Y6AgTe5 [C2/m, No. 12] by r²SCAN+rVV10 => bulk modulus B 60 GPa
AgInGa [F-43m, No. 216] by r²SCAN => bulk modulus B 62 GPa
EuCrO4(OH) [P21/c, No. 14] by r²SCAN => bulk modulus B 53 GPa
Sr2Zn5Ga3 [P-4m2] by r²SCAN => bulk modulus B 58 GPa
Sr3Pd20P6 [Fm-3m, No. 225] by r²SCAN => bulk modulus B 143 GPa
Sr2YCu3O7 [Pmmm, No. 47] by r²SCAN => bulk modulus B 140 GPa
CrIr [Pmma, No. 51] by r²SCAN => bulk modulus B 233 GPa
Sr2LaZn9 [R-3m, No. 166] by r²SCAN => bulk modulus B 57 GPa